Calculated properties

Crystal; Symmetry; Case; Theory; Remark; Result
rubidium chloride (RbCl3); No. 2; (100) surface, t_film = 5.5 Å; HSE12s; -; ionization potential 8.06 eV
CdZn4Se2Te3; No. 8; neutral Se vacancy (next to 2 Cd and 2 Zn), pure-element reservoirs, 30-atom supercell; hybrid DFT (HSE06); doubtful: it includes the strain energy of another functional's geometry; defect formation energy 3.01 eV
Zr2SeTe3; No. 164; 2D sheet, 3-layer stack; r2SCAN+D3(BJ); -; work function 5.06 eV
BiSb3Se4Te2; No. 8; 2D sheet, number of layers: 1; r2SCAN+D3(BJ); -; ionization potential 5.72 eV
Sc3Se; Pnma; neutral Se vacancy, 32-atom cell; DFT (PBEsol); -; density of states within about 0.4 eV of the Fermi level 1.171 states/eV per atom
Pt5Ni intermetallic; -; (010) thin film, t ≈ 12 Å, outermost Pt atoms replaced with Cu; vdW-DF2; -; "spin polarisation near the Fermi level -16.44 %; largest spin moment on one atom 0.433 μB"
In5Ga3P6As2; No. 6; neutral Ga-on-In antisite (site 2 of 5), pure-element reservoirs, 32-atom supercell; DFT (LDA); doubtful: it includes the strain energy of another functional's geometry; defect formation energy -0.07 eV
lanthanum gold silicide (LaAuSi); No. 187; (11-20) surface, t_film = 4.3 Å; MS1; -; density of states within about 0.2 eV of the Fermi level 0.654 states/eV per atom
mercury indium lead chloride (HgIn2PbCl4); No. 12; (010) surface, t_film = 4.3 Å; hybrid DFT (HSE06); -; electron affinity 2.57 eV
Hg3CdSe2Te2; Cm; -; hybrid DFT (HSE06); -; computed band gap 0.00 eV
vanadium rhodium carbide (V2RhC); No. 194; -; PBEsol+DMFT; -; "largest lasting moment of a d shell in the paramagnet 0.141 μB; largest instantaneous moment of a d shell 1.771 μB; mass enhancement of the quasiparticles 1.195"
Ta4NbV3C8; Pmm2; Ge substituting for C (site 4 of 6), 1 in 16; DFT (PBEsol); -; density of states within about 0.4 eV of the Fermi level 0.405 states/eV per atom